When the dissociation of adsorbed CH₃CH₂OH into adsorbed CH₂CH₂OH and H on CH₂CHCHCH₂-precovered Ru(0001) (2.0 CH₂CHCHCH₂ per nm²) (1.02 nm² cell) is calculated with RPBE//rev-vdW-DF2 (remark: the reactant is unbound in this method, so this means little), the forward activation barrier from the adsorbed reactant is 1.09 eV.

We ran r2SCAN+rVV10//rev-vdW-DF2 on the reaction Mo(CH2CHCH2)Cp(CO)2* → MoCp(CO)2* + CH2CHCH2* on Mo(321) precovered with 1.8 CH2CHCH2 per nm² (1.67 nm² cell) (remark: the same calculation in rev-vdW-DF2 missed its lab check on clean surfaces' barriers; the layer rearranges into a higher form than its reference, and a lower one may exist; an adsorbate's ring lies on the surface, and has nearly left its metal; the barrier may be far too high, as the path may not begin at the reactant's lowest pose; the search may have missed a lower arrangement of the layer; the saddle is mainly another motion than the bond's breaking) and found that its forward activation barrier from the adsorbed reactant is 1.08 eV.

When the reaction Ir(cod)(Cp)* → Ir(cyclo[CCHCHCHCH])(cod)* + H* on Ir(211) precovered with 1.6 (Cp) per nm² (1.82 nm² cell, cod: 1,5-cyclooctadiene) is calculated with r2SCAN+rVV10//rev-vdW-DF2 (remark: the same calculation in rev-vdW-DF2 missed its lab check on clean surfaces' barriers; an adsorbate's ring lies on the surface, and has nearly left its metal; the barrier may be far too high, as the path may not begin at the reactant's lowest pose), the forward activation barrier from the adsorbed reactant is 0.69 eV.

When the reaction Rh(C2H4)2(Cp)* → Rh(C2H4)(Cp)* + C2H4* on Rh(211) precovered with 7.9 NH per nm² (1.78 nm² cell) is calculated with optB88-vdW//rev-vdW-DF2 (remark: the same calculation in rev-vdW-DF2 missed its lab check on clean surfaces' barriers; the layer rearranges into a higher form than its reference, and a lower one may exist), the forward activation barrier from the adsorbed reactant is 1.04 eV.